Calculated properties

When monoclinic ordered Ge1.5Si1.5N4 (space group C2) (uniaxially strained by -1.5% along [001]) is calculated with DFT (PBEsol), the volume per atom is 10.5 Å3/atom.